DFT results

[ωB97M-V/SMD//B3LYP-D4] first transition state in the aqueous cleavage of the Si-H bond of Si-H on the dimer of a nine-atom cage cut from Si(100) and capped with H (a cluster model of silicon) by NH2O⁻, 3 further explicit waters, etchant at 1 mol/L, associative path; at this point: Si-O forms: Si-H Wiberg bond order (bond to the leaving group) = 0.93, intrinsic atomic orbital charge on the central Si = 0.17 e, intrinsic atomic orbital charge on the leaving H = -0.10 e, Si-O Wiberg bond order (forming bond) = 0.12
[ωB97M-V/SMD//B3LYP-D4] second transition state in the aqueous oxidation of the Si-H bond of Si(SiH3)3-H (a cluster model of silicon) by HO2⁻, 4 further explicit waters, etchant at 1 mol/L, multistep oxidation; at this point: H-O forms, Si-H breaks and O-O breaks (remark: probably too high, as this functional overestimates saddles with a long O-O bond): Si-H Wiberg bond order (bond to the leaving group) = 0.59, intrinsic atomic orbital charge on the central Si = 0.38 e, intrinsic atomic orbital charge on the leaving H = -0.08 e
[ωB97M-V/SMD//B3LYP-D4] intermediate in the aqueous cleavage of the Si-H bond of Si(OH)3-H by water (helped by H3PO4), 3 further explicit waters, etchant at 1 mol/L, associative path; at this point: adduct: Si-H Wiberg bond order (bond to the leaving group) = 0.84, intrinsic atomic orbital charge on the central Si = 1.63 e, intrinsic atomic orbital charge on the leaving H = -0.21 e
[ωB97M-V/SMD//B3LYP-D4] third intermediate in the aqueous cleavage of the Si-H bond of SiH2(NH2)-H (a cluster model of hydrogen-rich nitride or polysilazane) by OH⁻, 3 further explicit waters, etchant at 1 mol/L, associative path; at this point: adduct: Si-H Wiberg bond order (bond to the leaving group) = 0.79, intrinsic atomic orbital charge on the central Si = 1.01 e, intrinsic atomic orbital charge on the leaving H = -0.31 e
[ωB97M-V/SMD//B3LYP-D4] the second transition state in the aqueous cleavage of the Si-H bond of SiH(NH2)2-H (a cluster model of hydrogen-rich nitride or polysilazane) by F⁻, 3 further explicit waters, etchant at 1 mol/L, associative path; at this point: Si-F forms: Si-H Wiberg bond order (bond to the leaving group) = 0.81, intrinsic atomic orbital charge on the central Si = 1.29 e, intrinsic atomic orbital charge on the leaving H = -0.26 e, Si-F Wiberg bond order (forming bond) = 0.16
[ωB97M-V/SMD//B3LYP-D4] first intermediate in the aqueous cleavage of the Si-H bond of Si(OH)-H on an edge of a ten-atom cage cut from silicon and capped with H, as on a (100) face (a cluster model of silicon) by water (helped by NH3), 3 further explicit waters, etchant at 1 mol/L, associative path; at this point: adduct: Si-H Wiberg bond order (bond to the leaving group) = 0.85, intrinsic atomic orbital charge on the central Si = 0.98 e, intrinsic atomic orbital charge on the leaving H = -0.19 e
[ωB97M-V/SMD//B3LYP-D4] first transition state in the aqueous cleavage of the Si-H bond of SiH2(NH2)-H (a cluster model of hydrogen-rich nitride or polysilazane) by OH⁻, 3 further explicit waters, etchant at 1 mol/L, associative path; at this point: Si-O forms: Si-H Wiberg bond order (bond to the leaving group) = 0.90, intrinsic atomic orbital charge on the central Si = 0.94 e, intrinsic atomic orbital charge on the leaving H = -0.20 e, Si-O Wiberg bond order (forming bond) = 0.08
[ωB97M-V/SMD//B3LYP-D4] third transition state in the aqueous cleavage of the Si-H bond of Si(SiH3)F2-H (a cluster model of silicon) by acid hydrolysis with H3O⁺, 3 further explicit waters, etchant at 1 mol/L, associative path; at this point: Si-H breaks and H transfer: Si-H Wiberg bond order (bond to the leaving group) = 0.38, intrinsic atomic orbital charge on the central Si = 1.50 e, intrinsic atomic orbital charge on the leaving H = -0.28 e
[ωB97M-V/SMD//B3LYP-D4] the second transition state in the aqueous cleavage of the Si-H bond of SiH2(GeH3)-H (a cluster model of SiGe) by HF2⁻ with NH4⁺, 3 further explicit waters, etchant at 1 mol/L, its parts already together, associative path; at this point: Si-H breaks and H transfer: Si-H Wiberg bond order (bond to the leaving group) = 0.36, intrinsic atomic orbital charge on the central Si = 0.77 e, intrinsic atomic orbital charge on the leaving H = -0.26 e